First-principles data

Compound & System & Theory & Result \\
\hline
gaseous InMe2(NC4H8)⁺ & doublet, cation of: dimethyl(pyrrolidino)indium & ωB97X-D3(BJ) & centre-to-ligand In–C distance 2.099 Å; In–N separation 2.268 Å; θ(C–In–C) 156 degrees; C–In–N angle 102 degrees \\
gaseous InMe(NHtBu) & name: (tert-butylamido)(methyl)indium & ωB97X-D3(BJ) & centre-to-ligand In–C distance 2.182 Å; In–N separation 2.035 Å; C–In–N angle 122 degrees \\
gaseous [InEtCl2]2 & - & PBE0-D3(BJ) & R(In-C), central atom-ligand 2.140 Å; shortest In-Cl bond length (center to ligand) 2.325 Å; longest In-Cl bond length, centre to ligand 2.549 Å; IAO atomic charge at the In centre 0.90 e; net Bader charge on the In center 1.46 e; spacing between the two central atoms 3.666 Å \\
gaseous InMe2(OMe)⁺ & doublet, cation of: methoxodimethylindium & ωB97X-D3(BJ) & centre-to-ligand In–C distance 2.087 Å; In–O separation 2.337 Å; θ(C–In–C) 167 degrees; C–In–O angle 96 degrees \\
the gas-phase ligand exchange In(CH3)3 + AlCl3 → In(CH3)2Cl + Al(CH3)Cl2 & - & ωB97X-D3(BJ) & R_In–C (reacting bond in reactant 1) 2.15 Å; Mayer bond order (MBO) of the reactive In–C bond in the first reactant 1.03; net charge on the In atom in reactant 1 by Hirshfeld partitioning 0.60 e; Al–Cl bond length (reacting bond, second reactant) 2.07 Å; Al-Cl Mayer BO (reacting bond, reactant 2) 1.27; Hirshfeld (stockholder) charge of aluminum in the second reactant 0.54 e \\
gaseous InMe2(NCO) & name: (isocyanato)dimethylindium & ωB97X-D3(BJ) & centre-to-ligand In–C distance 2.123 Å; In–N separation 2.070 Å; θ(C–In–C) 140 degrees; min ∠C-In-N 109 degrees; max. bond angle C-In-N 111 degrees \\